Computed values

With r²SCAN+U, we obtain for YCoMnO5 (space group Pbam) a D_calc of 5.48 g/cm3 and an E_hull (compound itself excluded from the hull) of 19 meV/atom.